La2Na3S6U (C2/m, No. 12) by DFT-r2SCAN => nearest neighbours (U–S) 2.83 Å, nearest neighbours (La–S) 2.89 Å, nearest neighbours (Na–S) 2.95 Å